[RPBE//rev-vdW-DF2] the reaction Mo(CH2CHCH2)4* + H* → Mo(CH2CHCH2)3* + CH3CHCH2* on Mo(110) precovered with 11.4 H per nm², 1.75 nm² cell (remark: the barrier may be too high, as the path starts above the reactants' lowest state; an earlier saddle may be higher; the clean surface's cell may differ in width; the clean surface's value is doubtful): transition-state destabilisation relative to the clean surface, both energies referenced to the gas (positive = less stable) = 1.68 eV